[r2SCAN+rVV10//rev-vdW-DF2] Mo(110) surface reaction step MoO2I2(s) + Si(CH3)3(s) → MoO2I(s) + SiI(CH3)3(s), with (s) denoting an adsorbed surface species (remark: the same calculation in rev-vdW-DF2 missed its lab check): activation barrier from the separately adsorbed reactants = 2.65 eV